Simulation summary

* hexafluorobutadiene adsorbed on dried amorphous SiO2, with strained, exposed Si and 1.4 free OH per nm², coverage 0.69 per nm², reacted: 1 of its C on 1 O, 1 of its C on 1 Si, inserted into a surface bond, and in the surface 1 Si-O bond opened: HSE06-D3//r2SCAN+rVV10 (remark: the same calculation in r2SCAN+rVV10 missed its lab check; one small patch, and a learned potential made the glass; the surface is metastable, as it has a lower form; other products may be lower) reactive adsorption energy from the gas (negative if exothermic) -1.98 eV
* SiH2I2 adsorbed on amorphous InGaZnO4 with 6.9 OH per nm², coverage 0.86 per nm², reacted: split into SiH2 (on O), I (on Zn) and I (on In), 2 I-Si bonds opened: ωB97M-V//r2SCAN+rVV10 (remark: not checked against measurements; one small patch, and a learned potential made the glass; the surface is metastable, as it has a lower form; other products may be lower) reactive adsorption energy from the gas (negative if exothermic) -3.73 eV
* SiMe3(NEt2) adsorbed on bare Co(0001), coverage 0.68 per nm², reacted: split into SiC6H16N (on Co) and CH3 (on Co), 1 Si-C bond opened: rev-vdW-DF2 (remark: the same calculation in r2SCAN+rVV10 missed its lab check; other products may be lower) reactive adsorption energy from the gas (negative if exothermic) -1.37 eV
* β-Si3N4(0001) surface bearing 6.0 NH2 and 6.0 NH per nm², with adsorbed SiF2, coverage 0.67 per nm², reacted: SiNH2F2 (with NH2 from the surface, on Si): RPBE-D3//r2SCAN+rVV10 (remark: not checked against measurements; other products may be lower) reactive adsorption energy from the gas (negative if exothermic) -1.64 eV
* Cl2(ads) on bare α-phase Al2O3(0001), coverage 0.73 per nm², reacted: split into Cl (on O) and Cl (on Al), 1 Cl-Cl bond opened: RPBE-D3//r2SCAN+rVV10 (remark: not checked against measurements; other products may be lower) reactive adsorption energy from the gas (negative if exothermic) -0.81 eV
* atomic H adsorbed on Ge(100)-(2×1), with one OH and one H on each dimer, and every OH on the same side of the row, coverage 0.78 per nm², reacted: OH2 (with OH from the surface, unbound): r2SCAN+rVV10 (remark: not checked against measurements; other products may be lower) reactive adsorption energy from the gas (negative if exothermic) -1.89 eV
* CF on clean TiN(100), coverage 0.86 per nm², reacted: split into C (on N and Ti) and F (on Ti), 1 C-F bond opened: vdW-DF2 (remark: the same calculation in r2SCAN+rVV10 missed its lab check; other products may be lower) reactive adsorption energy from the gas (negative if exothermic) -4.79 eV
* NF3 adsorbed on H-terminated Si(111), with one H on each top Si atom, coverage 0.87 per nm², reacted: split into NF2 (on Si) and F (on Si), 1 F-N bond opened: RPBE-D3//r2SCAN+rVV10 (remark: not checked against measurements; other products may be lower) reactive adsorption energy from the gas (negative if exothermic) -1.91 eV
* MoOCl4 adsorbate on the clean (111) surface of copper, coverage 1.14 per nm², reacted: split into MoOCl3 (on Cu) and Cl (on Cu), 1 Mo-Cl bond opened: r2SCAN+rVV10 (remark: this method missed its lab check; other products may be lower) reactive adsorption energy from the gas (negative if exothermic) -3.05 eV
* AlMeCl2 adsorbed on bare CoSi2(111), ending in a Si-Co-Si trilayer, coverage 0.91 per nm², reacted: split into AlCl2 (on Co) and CH3 (on Si), 1 Al-C bond opened: r2SCAN+rVV10 (remark: not checked against measurements; counts from the monomer, though the vapour can be largely dimers; other products may be lower) reactive adsorption energy from the gas (negative if exothermic) -2.15 eV
* SiCl4 adsorbed on bare GaN(10-10), coverage 1.01 per nm², reacted: split into SiCl3 (on Ga and N) and Cl (on Ga), 1 Si-Cl bond opened: r2SCAN+rVV10 (remark: not checked against measurements; other products may be lower) reactive adsorption energy from the gas (negative if exothermic) -3.01 eV
* adsorbed HF on a hydroxylated monoclinic HfO2(-111) slab with 2.3 terminal OH, 2.3 bridging OH and 2.3 H2O per square nanometre, coverage 0.76 per nm², reacted: split into F (on Hf) and H (on O), 1 F-H bond opened: HSE06-D3//r2SCAN+rVV10 (remark: not checked against measurements; other products may be lower) reactive adsorption energy from the gas (negative if exothermic) -1.65 eV
* hexafluoroacetylacetone (enol) adsorbed on hydroxylated wurtzite ZnO(10-10), with 3.0 terminal OH, 3.0 bridging OH and 3.0 H2O per nm², coverage 0.75 per nm², reacted: split into C5HO2F6 (on Zn) and H (on O), 1 O-H bond opened: HSE06-D3//r2SCAN+rVV10 (remark: not checked against measurements; other products may be lower) reactive adsorption energy from the gas (negative if exothermic) -1.07 eV
* WF6 + clean bixbyite In2O3(111) system, coverage 0.56 per nm², reacted: split into WF5 (on In and O) and F (on In), 1 W-F bond opened: RPBE-D3//r2SCAN+rVV10 (remark: not checked against measurements; other products may be lower) reactive adsorption energy from the gas (negative if exothermic) -2.45 eV
* GaMe3 adsorbed on fluorinated rutile TiO2(110), with 5.2 terminal F and 5.2 bridging F per nm², coverage 0.87 per nm², reacted: split into GaCH3 (on F and O) and C2H6 (unbound), 2 Ga-C bonds opened and 1 C-C bond formed: rev-vdW-DF2//r2SCAN+rVV10 (remark: not checked against measurements; depends on the slab's thickness; the surface is metastable, as it has a lower form; other products may be lower) reactive adsorption energy from the gas (negative if exothermic) -2.88 eV
* H2O2 adsorbed on bare β-Ga2O3(010), coverage 0.73 per nm², reacted: split into O2 (on Ga) and 2 × H (on O), 2 O-H bonds opened: ωB97M-V//r2SCAN+rVV10 (remark: the surface is metastable, as it has a lower form; other products may be lower) reactive adsorption energy from the gas (negative if exothermic) -3.33 eV